Calculated properties

formula  case  functional  work function φ [eV]
potassium silver fluoride KAgF₅  (100)-oriented slab, about 13 Å thick (on the ordered crystal's own axes), with Cl for the outermost F  DFT-HSE06  8.66